Simulation summary

[HSE06 ΔSCF on r2SCAN+rVV10 geometries] hydroxylated w-ZnO(0001) with a bridging OH coverage of 5.6 nm⁻², surface O atom (bonded to H and Zn, and to Al of the adsorbate; 0.6 Å above the adsorbate-free surface's top heavy atom; one of 2 alike) beside intact adsorbed AlCl3, coverage 0.92 per nm² (remark: its lab check passed, but had no case like this; the slab has an unscreened polarization field; partly dissociated, with a bond stretched by over 18%; the slab's own field lowers the top's lines by roughly 0.2 eV against the substrate's; at best metastable, as a reacted form is lower; a bond of the surface opens): E_B(O 1s) (adsorbate-free surface E_vac = 0, calibrated to one experimental line) = 535.28 eV, E_B(O 1s) − E_B(substrate O 1s) = 2.16 eV
[HSE06 ΔSCF on r2SCAN+rVV10 geometries] hydroxyl-covered (0001) face of alpha-Al₂O₃ bearing 15.3 bridged OH groups per square nanometre, O atom (in C5O5W; bonded to C; 2.8 Å above the adsorbate-free surface's top heavy atom; one of 4 alike) of the adsorbed product of the step W(CO)6 → W(CO)5* + CO, coverage 0.73 per nm² (remark: its lab check passed, but had no case like this; the product may have lower forms): E_B(O 1s) (adsorbate-free surface E_vac = 0, calibrated to one experimental line) = 537.62 eV, E_B(O 1s) − E_B(substrate O 1s) = 3.47 eV